Computed values

Crystal, Space group, Functional, Maximum long-time d-shell magnetic moment in the paramagnetic phase [Bohr magnetons], Largest instantaneous d-shell magnetic moment [Bohr magnetons]
Ni3 O5 Sr2, Immm, PBEsol+DMFT, 1.866, 1.905